| crystal | case | functional | result |
|---|---|---|---|
| second transition state in the aqueous cleavage of the Zr-O bond of Zr(OH)3-OZr(OH)3 (a cluster model of ZrO2) by NH2OH (by its O) | 3 further explicit waters, etchant at 1 mol/L, a path on which the metal first binds the new group; at this point: Zr-O breaks | B3LYP-D4/C-PCM | Zr(central)–O(leaving) bond length 3.341 Å; imaginary frequency magnitude 56 cm^-1 |
| second intermediate in Zr–O bond cleavage of Zr(OH)3-OZr(OH)3 (ZrO2 cluster model) by H3PO4 in water | 3 further explicit waters, etchant at 1 mol/L, a path on which the metal first binds the new group; at this point: with the bond whole and a new group other than water on the metal | B3LYP-D4/C-PCM | Zr(central)–O(leaving) bond length 2.190 Å |